Simulation summary

When an O atom (in C2F3O2; bonded to C, and to Hf of the surface; one of 2 alike) of reacted CF3COOH (split into C2F3O2 (on Hf) and H (on O)) on clean (-111)-oriented monoclinic HfO2 surface (coverage 0.76 per nm²) is calculated with HSE06 ΔSCF on r2SCAN+rVV10 geometries (remark: its lab check passed, but had no case like this; other products may be lower), the O 1s core ionization energy (relative to the vacuum level of the surface with no adsorbate, calibrated using one experimental peak) is 537.70 eV and the O 1s relative binding energy (substrate line set to zero) is 2.22 eV.

We ran RPBE on r2SCAN+rVV10 geometries on Pb adatom on free-standing 1H-MoSe2 monolayer with a MoSe_6 vacancy, one Mo removed with all six nearest Se (remark: the same calculation in r2SCAN+rVV10 missed its lab check; the empty opening is metastable) and found that its lowest-energy-site energy with respect to an adatom on the pristine monolayer is -4.90 eV.

We ran DFT (r2SCAN) on antipolar orthorhombic (Pbca) HfO2 with Sc on 9.38% of the cation sites and P on 9.38% of the cation sites (stress-free, one quasi-random Hf26Sc3P3O64 cell) (remark: not checked against measurements) and found that its calculated bandgap (counting any defect levels) is 4.2 eV.

We ran hybrid DFT (HSE06) on Cl hopping between interstitial positions in cubic Sc2O3 (path: the lowest for long-range travel, charge +1) (remark: a rival form or path lies close; not checked against measurements) and found that its lowest principal value of the elastic dipole difference, saddle point minus orientation-averaged ground state (positive = expansive) is -12.6 eV, its second-largest eigenvalue of the migration dipole tensor P_sad − ⟨Pgs⟩, ground state averaged over its orientations, positive sign for dilation is -9.7 eV and its largest principal value of the saddle-point elastic dipole tensor relative to the orientationally averaged ground-state dipole tensor (positive for lattice expansion) is 8.0 eV.

We ran HSE06 on r2SCAN+rVV10 geometries on Hf0.5Zr0.5O2 (polar orthorhombic, No. 29) doped with Ba and Nb on 6.25% and 12.5% of the cation sites respectively (stress-free, one quasi-random Hf13Zr13Nb4Ba2O64 cell, uniform polarization reversal with oxygen crossing the cation planes, through Pbcm) (remark: not checked against measurements) and found that its barrier height for polarization switching is 98.7 meV per formula unit.

We ran RPBE on Ir Σ5 (001) twist GB (fcc) with Mg (one solute atom per 0.74 nm²) (remark: the same calculation in r2SCAN missed its lab check) and found that its solute binding energy at the most stable site relative to a substitutional site in bulk Ir, negative if bound is -0.53 eV.

We ran r2SCAN on r2SCAN+rVV10 geometries on a surface Zr atom (bonded to 6 O, and to Cl of the adsorbate; 1.7 Å below the adsorbate-free surface's top heavy atom; one of 2 alike) beside intact adsorbed Si2Cl6 on hydroxyl-covered monoclinic ZrO2(-111) with a bridging OH density of 4.5 × 10¹⁴ cm⁻² (coverage 0.75 per nm²) (remark: partly dissociated, with a bond stretched by over 18%; a bond of the surface opens) and found that its net Bader charge of the zirconium atom in the ground state is 2.62 e and its atoms-in-molecules (AIM) charge on Zr with the core vacancy present and its charge counted is 2.66 e.

We ran r2SCAN on r2SCAN+rVV10 geometries on one triplet O2 molecule in amorphous As2Se3 (at one cell's lowest site, centred 2.8 Å from the nearest atom of the undisturbed glass, closest contact O to As 3.00 Å) (remark: not checked against measurements; a learned potential made the glass; the search can miss sites where the gas takes an electron or reacts) and found that its solution energy (relative to the free gas, negative if bound) is 0.08 eV.

We ran r2SCAN+rVV10 on SF6 on GaN(0001) terminated by a 3:1 mix of OH and H2O on the top Ga atoms (coverage 0.95 per nm², intact) (remark: the slab has an unscreened polarization field; the surface is metastable, as it has a lower form) and found that its shortest nonbonded F···H distance between adsorbate F and surface H is 2.34 Å and its maximum change in S–F bond length upon adsorption is 0.006 Å.

We ran LAK ΔSCF on r2SCAN geometries on an O atom (neighbours Ga at 1.95 Å (which has 5 O), In at 2.11 Å (5 O), Ga at 2.17 Å (4 O), In at 2.26 Å (6 O); 2.43 Å from the defect) at an O vacancy with one H 2.8 Å away (charge -1; as H on metal; the missing O was bonded to 2 In and 2 Ga; the metals nearest to the vacant site are In at 1.8 Å, Ga at 1.9 Å, In at 2.2 Å, Ga at 2.5 Å and Ga at 3.6 Å) in amorphous InGaO_x (In/Ga = 2/1) (remark: not checked against measurements; a learned potential made the glass; metals trap two of the electrons, and in HSE06 such forms are almost never as stable as charge +1; includes a lasting rearrangement of the glass; without the cell's charged background, about 0.2 eV higher per unit of positive charge) and found that its core-electron binding energy shift ΔCEBE of O 1s from the O mean in the defect-free film is -0.23 eV.

When Cu-on-Cu(111) thermal ALD, [Cu(Me-amd)]2 pulse then H2 pulse (doses: 10 Pa for 2 s then 100 Pa for 10 s, with 5 s purges, Me-amd: N,N'-dimethylacetamidinate) is calculated with a mean-field microkinetic model on r2SCAN+rVV10//rev-vdW-DF2 (worse than guessing on published processes) (remark: this model missed its lab check; the precursor already loosens a ligand as it lands; the model has no sink for the precursor's carbon, so any that stays limits growth; unlimited, CVD-like growth from an endless supply of gas, with solid C favoured), the net Cu loading per cycle at T = 400 °C is 240000 atoms/nm².

When the reaction Ga(CH3)3(g) + H* → Ga(CH3)2* + CH4(g) (exchange with a surface group; the molecule's C atom bonds to the surface group's H atom, and the rest of the molecule stays on the surface) at a surface In atom on InN(0001):H (H on three top atoms in four, 1.30 nm² cell) is calculated with transition-state theory on r2SCAN+rVV10 (remark: not checked against measurements; the barrier may be largely the molecule's release from another site), the log10 of the number of barrier crossings per second per free site from the gas at 1 Torr, 400 °C is -2.1, the log10 of the number of barrier crossings per second per free site from the gas at 1 Torr, 550 °C is -1.7, the log10 of the number of barrier crossings per second per free site from the gas at 1 Torr, 700 °C is -1.5, the log10 k_ads→TS (k in s⁻¹) at 400 °C is 2.9, the log10 k_ads→TS (k in s⁻¹) at 550 °C is 4.5 and the log10 k_ads→TS (k in s⁻¹) at 700 °C is 5.7.

When a Ga atom (bonded to 5 O; 3.69 Å from the defect) at interstitial H (charge -1; as H on metal; nearest metals Zn at 1.7 Å, Zn at 1.7 Å, Zn at 2.6 Å, Ga at 2.7 Å and Zn at 2.7 Å) in amorphous GaZnO_x (Ga/Zn = 1/2) is calculated with DFT (r2SCAN) (remark: such values missed their lab check; a learned potential made the glass; usually not the lowest form at this charge), the C_Q (e²qQ/h) of ⁷¹Ga is -23.4 MHz and the asymmetry ηQ of the quadrupole coupling tensor is 0.45.

When W on Zr's site in ZrSi2 in Cmcm (rich limits set by the pure elements or spontaneous vacancies, ignoring other compounds) is calculated with optB86b-vdW on r2SCAN geometries (remark: not checked against measurements), the defect formation energy of dissolved W, Zr-rich chemical potentials, bulk W reference is 2.80 eV and the defect formation energy of dissolved W, Si-rich chemical potentials, bulk W reference is 0.79 eV.

When Ti2Ni-type Mg2Pd (r2SCAN structure) is calculated with DFT (r2SCAN), the G/A (ballistic) across (001) is 0.446 ×10¹⁵ S/m², the G/A (ballistic) across (110) is 0.452 ×10¹⁵ S/m² and the G/A (ballistic) across (111) is 0.444 ×10¹⁵ S/m².

When InSb (F-43m) with C on 6.25% of the Sb sites (9.0×10²⁰ cm⁻³) (periodic array of neutral dopants, at the undoped r2SCAN+rVV10 lattice, no spin-orbit coupling) is calculated with LAK on r2SCAN geometries (remark: not checked against measurements), the v_doped/v_undoped (band velocity at the Fermi surface, supercell folding corrected) is 0.94, the Fermi-surface spectral weight of the unfolded band is 87 %, the fraction of the band's weight on carbon at the Fermi surface is 1.3 % and the wavefunction weight of the undoped band on the replaced atom at kF is 4.8 %.